DFT results

Crystal; Space group; Theory; Average distance from the Ca site to its 8 nearest neighbors [Å]
monoclinic CaO₂; C2/c, No. 15; r2SCAN; 2.403